DFT results

Calculations on SrAg2(110) (space group Imma) (6.0 Å thick layer) with DFT (PBEsol) yield an average distance from each atom to its closest neighbor of 2.887 angstrom, a slab thickness between the outermost nuclei of 5.244 angstrom and a shortest interatomic distance d_min of 2.740 angstrom.
With PBE+D3(BJ), we obtain for a sheet of WMo2S6 (space group Cm) (1 layer) an average distance from each atom to its closest neighbor of 2.405 angstrom, a distance between the outermost atomic planes of 3.141 angstrom and an a-axis lattice constant of 5.465 angstrom.
Calculations on the (11-20) surface of InGaAlP3 (space group P3m1) (5.9 Å film) with DFT (PBEsol) yield an average distance from each atom to its closest neighbor of 2.369 angstrom, a slab thickness between the outermost nuclei of 4.659 angstrom and a shortest interatomic distance d_min of 2.321 angstrom.
Calculations on InSb(110) (4.6 Å thick layer) with DFT (PBEsol) yield an average distance from each atom to its closest neighbor of 2.776 angstrom, a slab thickness between the outermost nuclei of 2.949 angstrom and a shortest interatomic distance d_min of 2.776 angstrom.
With DFT (PBEsol), we obtain for AlN(10-10) (8.1 Å thick layer) an average distance from each atom to its closest neighbor of 1.824 angstrom, a slab thickness between the outermost nuclei of 6.205 angstrom and a shortest interatomic distance d_min of 1.770 angstrom.
Calculations on AgBi2S3Br(010) (space group P21/m) (8.0 Å thick layer) with DFT (PBEsol) yield an average distance from each atom to its closest neighbor of 2.555 angstrom, a slab thickness between the outermost nuclei of 6.795 angstrom and a shortest interatomic distance d_min of 2.377 angstrom.
Calculations on a free-standing 2D crystal of MgZnAsCl (space group P3m1) (2-layer slab) with PBE+D3(BJ) yield an average distance from each atom to its closest neighbor of 2.465 angstrom, a distance between the outermost atomic planes of 10.34 angstrom and an average interlayer spacing of 6.714 angstrom.
Calculations on FeCoB(110) (space group Fmmm) (7.1 Å thick layer) with DFT (PBEsol) yield an average distance from each atom to its closest neighbor of 2.022 angstrom, a slab thickness between the outermost nuclei of 6.347 angstrom and a shortest interatomic distance d_min of 1.930 angstrom.
With DFT (PBEsol), we obtain for Sc2TiSiO7(010) (space group Cm) (13.0 Å thick layer) an average distance from each atom to its closest neighbor of 1.776 angstrom, a slab thickness between the outermost nuclei of 12.02 angstrom and a shortest interatomic distance d_min of 1.626 angstrom.
With DFT (PBEsol), we obtain for NaMoO2(11-20) (space group R-3m) (5.7 Å thick layer) an average distance from each atom to its closest neighbor of 2.049 angstrom, a slab thickness between the outermost nuclei of 5.001 angstrom and a shortest interatomic distance d_min of 1.950 angstrom.
With DFT (PBEsol), we obtain for TiTaSi4(110) (space group F222) (8.3 Å thick layer) an average distance from each atom to its closest neighbor of 2.508 angstrom, a slab thickness between the outermost nuclei of 7.223 angstrom and a shortest interatomic distance d_min of 2.475 angstrom.
Calculations on Nb(111) (13.2 Å thick layer) with DFT (PBEsol) yield an average distance from each atom to its closest neighbor of 2.716 angstrom, a slab thickness between the outermost nuclei of 11.61 angstrom and a shortest interatomic distance d_min of 2.559 angstrom.